DFT results

optB88-vdW on rev-vdW-DF2 geometries run on silanol-terminated (101) alpha-cristobalite SiO2 with 4.9 Q³ Si-OH sites per nm², ordered monolayer of the silanetriol C11H27NO3Si (O-H* + R-Si(OH)3 → O-Si(OH)2R* + H2O, R = 11-aminoundecyl), areal density 4.9 nm⁻², 2-molecule supercell (remark: not checked against measurements; the silanes aren't cross-linked) finished: grafting energy per molecule from the vapour onto the ungrafted surface (favourable when negative) = -2.09 eV
r2SCAN with HSE06 band edges run on GeSi3 (space group P-4m2), cobalt-for-germanium substitution (Co_Ge), chemically ordered alloy, elemental reservoirs (Δμ_i = 0 for all species) (remark: not checked against measurements) finished: formation energy for E_F in the middle of the band gap = 1.83 eV, stable charge state q at midgap E_F = 0.00 e
r2SCAN run on amorphous In-Ga-O with In:Ga = 3:1, O atom (bonded to 4 In; 3.26 Å from the defect) (the higher in shift of 2 such) at interstitial H (charge -1; as H on metal; nearest metals In at 1.8 Å, In at 1.9 Å, Ga at 2.8 Å, Ga at 3.0 Å and Ga at 3.7 Å) (remark: not checked against measurements; a learned potential made the glass; usually not the lowest form at this charge; without the cell's charged background, about 0.2 eV higher per unit of positive charge; with the core hole its sign may differ) finished: O 1s binding energy shift in the initial-state approximation, relative to the O mean in the pristine film = 0.33 eV, ΔE_B(O 1s, initial state) with respect to the same site in the defect-free cell = -0.12 eV
r2SCAN + T-matrix and Boltzmann transport run on zinc-blende ZnSe (space group F-43m), Be on Zn's site, neutral (remark: this method missed its lab check; a lower structure may have been missed; this charge state may not be the stable one) finished: phonon thermal conductivity at 300 K and a defect density of 1 × 10¹⁷ cm⁻³ = 18.2 W/(m K), phonon thermal conductivity at 300 K and a defect density of 1 × 10¹⁸ cm⁻³ = 18.1 W/(m K), 300 K lattice thermal conductivity at a defect density of 1E19 cm-3 = 17.8 W/(m K), phononic thermal conductivity at 300 K with 1 × 10²⁰ defects per cubic centimeter = 15.5 W/(m K), κ_ph (T = 300 K, n_def = 1 × 10²¹ cm⁻³) = 9.45 W/(m K)